First-principles data

monoclinic V4Se3S5 [Cm, no. 8] / vdW-DF2 / cell volume per atom: 21.6 Å3/atom
trigonal Mg2STe [P3m1, no. 156], at 2 GPa / PBEsol / cell volume per atom: 26.4 Å3/atom
orthorhombic N (nitrogen) [C222_1, no. 20] / MACE-MPA-0+D3(BJ) (machine-learned potential) / cell volume per atom: 23.2 Å3/atom
Ti2SiC [P4/mmm], -0.5% uniaxial strain along [100] / LDA / cell volume per atom: 12.5 Å3/atom